Simulation summary

[r2SCAN+rVV10] polar orthorhombic (Pca21) HfO2 with N on 3.12% of the anion sites and F on 3.12% of the anion sites, unstrained Hf32O60N2F2 supercell: mean polar displacement of the anions from their fluorite sites = 0.281 Å